Q: What does DFT (PBEsol) give for the band of the rock of CH3 bonded to Al (the highest in wavenumber of 3 such; one mode per cell) at the reacting site after the step Si-H* + AlMe3 → Si-AlMe2* + CH4 on 2×1-reconstructed (100) face of silicon with one hydrogen atom chemisorbed on every dimer atom (simulation cell of 1.2 nm²) (remark: not checked against measurements; the product may have lower forms)?
A: The integrated IR absorption intensity per cell, polarised along the surface normal is 85 km/mol.

Q: What does rev-vdW-DF2 give for the band of the bend of OH bonded to Si (the highest in wavenumber of 3 such; one mode per cell) at the reacting site after the step O-H* + SiH3(NiPr2) → O-SiH3* + HNiPr2 on a-SiO₂ terminated by OH at an areal density of 4.1 nm⁻² (simulation cell of 1.5 nm²) (remark: not checked against measurements; one small patch, and a learned potential made the glass; the product may have lower forms)?
A: The integrated IR absorption intensity per cell, polarised along the surface normal is 22 km/mol.